compound  system  functional  remark  ¹⁷O quadrupolar coupling constant C_Q [MHz]  electric field gradient asymmetry parameter
amorphous InGaZnO4 generated with a cooling rate of 3 K/ps  O atom (bonded to 2 Ga and 1 Zn; 2.60 Å from the defect) at interstitial H (charge -1; as H on metal; nearest metals Ga at 1.7 Å, Zn at 1.9 Å, Ga at 2.4 Å, Ga at 2.6 Å and Ga at 3.2 Å)  r²SCAN  such values missed their lab check; a learned potential made the glass; usually not the lowest form at this charge  4.55  0.47